According to Hartree-Fock, scandia (Sc<sub>2</sub>O<sub>3</sub>) in Pbca, orthorhombic has a calculated E<sub>g</sub> of 15.13 eV. Experimentally, Sc2O3 (Ia-3) has a band gap of 6.0 eV (approximate).
According to HSE06@PBE, Y<sub>4</sub>SiO<sub>8</sub> in C2/m, monoclinic (at 3 GPa) has a calculated E<sub>g</sub> of 5.23 eV.
At the HSE06 level, Hf<sub>2</sub>CN<sub>4</sub> in P-3m1, trigonal (+2% biaxial strain in the (0001) plane) shows a calculated E<sub>g</sub> of 3.48 eV.
At the PBEsol+DMFT level, PbCuF<sub>6</sub> in P3, trigonal shows a calculated E<sub>g</sub> of 0.69 eV.
At the TASK level, RbKNaSb in P63mc shows a calculated E<sub>g</sub> of 2.06 eV.
According to rMS-RPBEl, MoGe in Pnma, orthorhombic has a calculated E<sub>g</sub> of 0.00 eV.
At the PBEsol+DMFT level, TiLiSe<sub>2</sub> in R-3m, rhombohedral shows a calculated E<sub>g</sub> of 0.00 eV.
At the r2SCAN level, B<sub>5</sub>AlN<sub>4</sub>P<sub>2</sub> in R3, rhombohedral (-0.5% biaxial strain in the (0001) plane) shows a calculated E<sub>g</sub> of 2.65 eV.
At the HSE06 level, Pb<sub>4</sub>CdSSe<sub>4</sub> in I4/m, tetragonal shows a calculated E<sub>g</sub> of 1.30 eV.
At the SCAN level, YCuSnS3 in P21/m, no. 11 (+3% biaxial strain in the (001) plane) shows a calculated E<sub>g</sub> of 1.55 eV.
At the rVV10 level, CrMo<sub>8</sub> in I4/mmm, tetragonal shows a calculated E<sub>g</sub> of 0.00 eV.
At the HSE06@PBE level, MgSr<sub>2</sub>SO<sub>6</sub> in Fm-3m, cubic shows a calculated E<sub>g</sub> of 4.21 eV.
At the PBEsol level, NaC<sub>9</sub>H<sub>7</sub>O<sub>7</sub> in P-1, triclinic (-0.5% uniaxial strain along [001]) shows a calculated E<sub>g</sub> of 3.25 eV.
According to r2SCAN+SOC, HfCuGa2 in Cmcm has a calculated E<sub>g</sub> of 0.00 eV.
At the PBEsol+DMFT level, Ti<sub>3</sub>SbO<sub>2</sub> in P-3m1, trigonal (at 9 GPa) shows a calculated E<sub>g</sub> of 0.00 eV.
According to revM06, C<sub>6</sub>Br<sub>2</sub>N<sub>4</sub>S<sub>2</sub> in P2<sub>1</sub>/c, monoclinic (at 6 GPa) has a calculated E<sub>g</sub> of 2.80 eV.
At the HSE06 level, ZnPb<sub>3</sub>Se<sub>2</sub>Te<sub>2</sub> in R-3m, rhombohedral shows a calculated E<sub>g</sub> of 0.45 eV.
According to HSEsol, InCaBr<sub>6</sub> in Fm-3m, cubic has a calculated E<sub>g</sub> of 0.00 eV.
At the PBEsol+DMFT level, BiPd<sub>2</sub>SbAs<sub>2</sub> in P2<sub>1</sub>, monoclinic shows a calculated E<sub>g</sub> of 0.00 eV.
According to HISS, Na<sub>2</sub>SiMoN<sub>4</sub> in I-4, tetragonal (+4.5% biaxial strain in the (001) plane) has a calculated E<sub>g</sub> of 3.95 eV.
At the HSE06 level, HgBa<sub>2</sub>S<sub>3</sub> in Pnma, orthorhombic shows a calculated E<sub>g</sub> of 2.31 eV.
At the HSE06 level, HfBaAsPO<sub>8</sub> in Cm, monoclinic (+1.6% biaxial strain in the (100) plane) shows a calculated E<sub>g</sub> of 6.38 eV.
According to evGW0@r2SCAN, HgAgSI in Pmma, orthorhombic (+2.4% biaxial strain in the (001) plane) has a calculated E<sub>g</sub> of 2.57 eV.
According to GW (G₀W₀@PBE), TeAsI in C2/m, monoclinic has a calculated E<sub>g</sub> of 0.95 eV.